{"formula": "α-cristobalite SiO2(101) with 4.9 single silanols per nm²", "case": "band of the Hf-N stretch of N bonded to two C, Hf and Zn (mixed with the skeletal bend at N bonded to two C, Hf and Zn; skeletal bend at Zn bonded to N and three O; one mode per cell) at the reacting site after the step Zn-O-H* + Hf(NMe2)4 → Zn-O-Hf(NMe2)3* + HNMe2 (earlier: ZnMe2 binds at O-H and loses Me as CH4, then H2O replaces the grafted group's Me with OH, releasing CH4), 1.6 nm² cell", "xc": "DFT-PBEsol", "remark": "not checked against measurements; the product may have lower forms", "infrared intensity I_⊥ (per cell, field perpendicular to the surface plane) [km/mol]": 0.1}